Calculated properties

We ran HSE06 with spin–orbit coupling on hole carriers in ordered Ba$_{0.5}$Ca$_{0.5}$Ga$_{2}$O$_{4}$ [Imm2, no. 44] and found that its thermoelectric power at room temperature and a carrier density of 1e+18 cm⁻³ is 664 μV/K, its thermoelectric power at room temperature and a carrier density of 1e+19 cm⁻³ is 466 μV/K, its thermoelectric power at room temperature and a carrier density of 1e+20 cm⁻³ is 272 μV/K and its thermoelectric power at room temperature and a carrier density of 1e+21 cm⁻³ is 111 μV/K.

When pentamagnesium digallide [Ibam, no. 72] is calculated with DFT (r2SCAN), the electrical resistivity along the a axis at room temperature is 18 μΩ·cm, the b-axis resistivity at room temperature is 16 μΩ·cm and the c-axis resistivity at room temperature is 17 μΩ·cm.